DFT-HSE06 run on trigonal Cd4Zn2Se5Te (No. 156), P_Se center (site 2 of 5), 1/15 substitution finished: theoretical widest band gap in the vicinity of the Fermi level = 1.059 eV, theoretical HOMO-LUMO gap = 0.000 eV
vdW-DF3-opt1 run on (100)-oriented monoclinic MgSbSe2I surface (No. 12), 19.8 Å thick layer finished: E_vac − E_VBM = 5.6 eV
OFR2 run on cubic Cr3As (No. 223), C_i (q = 0) center, 32-site supercell, all Δμ = 0 relative to the elemental phases (remark: doubtful: it includes the strain energy of another functional's geometry) finished: E_form = 3.9 eV
r2SCAN-L run on TaW6 (I4/mmm), (001) surface, 11.1 Å film (remark: doubtful: it includes the strain energy of another functional's geometry) finished: surface energy γ = 4.4 J m-2
DFT-r2SCAN run on (100)-oriented tetragonal CaRh2GeP surface (No. 107), 6.0 Å thick layer (remark: doubtful) finished: N(E) within ~0.2 eV of EF = 0.464 states/eV per atom
DFT-PBEsol run on (101)-oriented tetragonal Sr2BiF2 surface (No. 139), 3.9 Å thick layer finished: work function = 3.0 eV
OFR2 run on tetragonal Sc2ZnAl (No. 123), Y_Sc center, 12.5% Y doping finished: N(E) within ~0.4 eV of EF = 0.610 states/eV per atom
r2SCAN+D3(BJ)-ATM run on monoclinic MoVS3Se (No. 6), ultrathin sheet, 1L (remark: doubtful) finished: work function = 6.0 eV
PET-MAD-S 1.6 (machine-learned potential) run on (11-20)-oriented trigonal Ge3Si2C surface (No. 156), 3.7 Å thick layer finished: surface energy γ = 0.6 J m-2
WC run on (010)-oriented orthorhombic Cd4HgS5 surface (No. 44), 10.3 Å thick layer finished: surface energy γ = 0.5 J m-2
r2SCAN+rVV10 run on Mn2AlSi (I4/mmm), (100) surface, 3.7 Å film finished: magnetic moment = 1.8 μB/atom
DFT-r2SCAN run on (010)-oriented orthorhombic Hg2Zn3S2Te3 surface (No. 44), 8.5 Å thick layer finished: E_vac − E_VBM = 5.0 eV
HISS run on (110)-oriented monoclinic KLiMgO2 surface (No. 12), 9.5 Å thick layer finished: theoretical direct gap Eg,dir = 3.881 eV
N12 run on trigonal RbLiSnF6 (No. 149), H_i (q = 0) center, 27-site supercell, all Δμ = 0 relative to the elemental phases (remark: doubtful: it includes the strain energy of another functional's geometry) finished: E_form = 1.6 eV
HISS run on trigonal ZnC (No. 164) (remark: doubtful) finished: N(E) within ~0.4 eV of EF = 0.156 states/eV per atom
PET-OMat-S (machine-learned potential) run on (100)-oriented orthorhombic W4Mo4Cr surface (No. 69), 8.8 Å thick layer finished: surface energy γ = 3.0 J m-2